{"compound": "tetragonal AgLaOS(001) contacted by cubic VN(100)", "method": "r2SCAN+rVV10 with HSE06 band edges", "remark": "this method failed a lab check: a barrier's change between two metals on one substrate", "ΦBn [eV]": 1.76, "ΦBp [eV]": 0.638}
{"compound": "R-3c Ba3W2O9(01-12) on Fm-3m Cs2PbCl6(110)", "method": "r2SCAN+rVV10 with HSE06 band edges", "valence band offset of Ba3W2O9 with respect to Cs2PbCl6 [eV]": 1.28, "conduction band offset of Ba3W2O9 with respect to Cs2PbCl6 [eV]": 3.78}
{"compound": "P63/mmc WSe2(0001) on P63/mmc LiNbO2(0001)", "method": "r2SCAN+rVV10", "work of separation [J/m2]": 0.547, "shortest nearest-neighbour distance across the interface [Å]": 2.82, "interfacial dipole energy [eV]": 2.36}
{"compound": "Fm-3m Pd(100) on F-43m ZnTe(100)", "method": "r2SCAN+rVV10 with HSE06 band edges", "remark": "this method failed a lab check: a barrier's change between two metals on one substrate", "ΦBn [eV]": 1.70, "ΦBp [eV]": 0.332}
{"compound": "cubic SiGe(110) contacted by trigonal Sb2Te(0001)", "method": "r2SCAN+rVV10 with HSE06 band edges", "remark": "this method failed a lab check: a barrier's change between two metals on one substrate", "ΦBn [eV]": 0.703, "ΦBp [eV]": 0.305}
{"compound": "interface of CdS1−xSex (x = 0.75) with AlSb, coherently strained to (110)-oriented InAs", "method": "HSE06+SOC", "remark": "this method failed a lab check: barrier for electrons", "conduction band offset of AlSb with respect to CdS0.25Se0.75 [eV]": 1.23}
{"compound": "rhombohedral InSe(0001) on a hexagonal InN(0001)A substrate", "method": "r2SCAN+rVV10 with HSE06 band edges", "valence band offset of InSe with respect to InN [eV]": 0.999, "conduction band offset of InSe with respect to InN [eV]": 1.44}
{"compound": "tetragonal SrNb4O6(001) deposited on hexagonal CaIn2P2(10-10)", "method": "r2SCAN+rVV10", "remark": "this method failed a lab check: work of separation", "work of separation [J/m2]": 0.789}
{"compound": "AlOCl/PtO2 bilayer", "method": "r2SCAN+rVV10 with HSE06 band edges", "conduction band offset of AlOCl with respect to PtO2 [eV]": 3.46}
{"compound": "orthorhombic CaSO4(100) on a monoclinic CuNbO3(110) substrate", "method": "r2SCAN+rVV10 with HSE06 band edges", "valence band offset of CaSO4 with respect to CuNbO3 [eV]": -2.15, "conduction band offset of CaSO4 with respect to CuNbO3 [eV]": 3.83}
{"compound": "tetragonal NiF2(100) deposited on antifluorite Mg2Si(110)", "method": "r2SCAN+rVV10", "work of separation [J/m2]": 1.64, "shortest nearest-neighbour distance across the interface [Å]": 1.91, "interfacial dipole energy [eV]": 1.39}
{"compound": "ordered ZnTe0.5Se0.5", "space_group": "R3m, rhombohedral", "method": "derived from HSE06 and from an estimate of the branch point (r2SCAN+rVV10)", "EBP − E_CBM (shifted) [eV]": -0.631}